Task: estimate the optB88-vdW//rev-vdW-DF2 result for Rh(cyclo[C(CHCH3)CHCHCHCH])(cod) adsorbed on Rh(100) (cod: 1,5-cyclooctadiene) (remark: the same calculation in rev-vdW-DF2 missed its lab check; an adsorbate's ring lies on the surface, and has nearly left its metal; some starts fell apart, so it may be short-lived).
Answer: reaction energy of formation from solid rhodium, gaseous CH4 and gaseous H2 11.59 eV

Task: estimate the r2SCAN result for an O atom (bonded to 2 In and 2 Ga; to 1 In and 2 Ga without the defect; 3.52 Å from the defect) at an O vacancy (charge 0; the missing O was bonded to 4 In; nearest metals In at 2.0 Å, In at 2.1 Å, In at 2.5 Å, In at 2.7 Å and Ga at 3.4 Å) in amorphous In-Ga-Zn oxide (In:Ga:Zn = 4:1:1) (remark: not checked against measurements; a learned potential made the glass; with the core hole its sign may differ).
Answer: O 1s XPS binding energy shift (initial-state approximation) referenced to the mean of all O sites in the defect-free film 0.46 eV and O 1s BE shift (initial state only, same atom, defective minus pristine) -0.09 eV

Task: estimate the r2SCAN+rVV10 result for the band of the antisymmetric C-H stretch of CH3 bonded to Si (2 modes per cell) at the reacting site after the step SiH3CH3(g) → SiH2CH3* + H* (at the two atoms of one dimer (bare Si and bare Si)) on clean Si0.5Ge0.5(001) (2 × 1) (2.5 nm² cell) (remark: the product may have lower forms).
Answer: intensity-weighted average harmonic wavenumber 3105 cm-1, 0→1 transition wavenumber (Morse oscillator estimate) 2978 cm-1 and ω_harm (D in place of H) 2297 cm-1

Task: estimate the r2SCAN+rVV10 result for one NO molecule in compacted SiO2 glass (at one cell's bottleneck, in a ring of 10 Si and 10 O atoms, centred 2.04 Å from the nearest atom of the undisturbed glass, closest contact N to O 2.23 Å) (remark: not checked against measurements; the glass is a bond-switching model; the search can miss sites where the gas takes an electron or reacts).
Answer: activation energy for permeation, from the gas phase to the top of the easiest path through the glass 1.48 eV, percolation barrier for diffusion through the glass, measured from the deepest site 1.68 eV and zero-point contribution to the permeation barrier 0.06 eV

Q: What does RPBE give for interstitial N at the coincidence interface of Pnma NiSi(010) with Ta-terminated WC-type TaN(0001) (one solute atom per 1.42 nm², matched at 5:19 surface cells, rotated by 7.4°, TaN strained by 3.5% and -3%) (remark: the same calculation in r2SCAN missed its lab check; an idealized interface, with no sites tried inside the TaN; the conductor would break within itself first)?
A: The ΔW_sep per solute atom (Rice-Wang), solute on the NiSi fracture surface, negative for embrittlement is 0.26 eV.

Q: What does r2SCAN on HSE06 geometries give for a Mo-for-Ga substitution in β-Ga2O3 (space group C2/m) (charge 0, spin 3/2, on the Ga site with 6 O at a mean 2.00 Å, about Cs symmetry, nucleus: Ga with 4 O at 1.82 to 1.86 Å, 3.4 Å from the atom with the most spin, mean of 2 alike) (remark: the isotropic part lacks core polarization; in a test radical the isotropic part was over 25% off the all-electron value)?
A: The ⁶⁹Ga isotropic hyperfine coupling is 22.9 MHz and the dipolar hyperfine coupling T(⁶⁹Ga) (A∥ = A_iso + 2T) is 0.92 MHz.

Q: What does r2SCAN+rVV10 give for the reaction O-H* + ZnEt2 → O-ZnEt* + C2H6 (first ligand exchange) on hydroxylated rutile SnO2(110), with 4.7 terminal OH and 4.7 bridging OH per nm² (1.29 nm² cell) (remark: sensitive to the slab's thickness)?
A: The difference in zero-point energy between the transition state and the separated reactants is -0.13 eV and the ZPE contribution to the overall reaction energy, with reactants and products both at infinite separation is -0.01 eV.

Q: What does r2SCAN+rVV10 give for the etch step (*Ge)GeBr3 + HCl(g) → *GeH + GeBr3Cl(g) (HCl breaking the last Ge-Ge back bond) on (111)-oriented germanium in which every top surface atom carries one H atom (1.25 nm² cell) (remark: its k-points omit Γ, so the gap may be too wide)?
A: The highest occupied level of the slab relative to the vacuum level before reaction is -5.28 eV, the slab conduction band minimum (CBM) including surface states, relative to vacuum, before reaction is -3.79 eV and the vacuum-referenced energy of the slab's highest occupied state after reaction and desorption of any volatile product is -4.69 eV.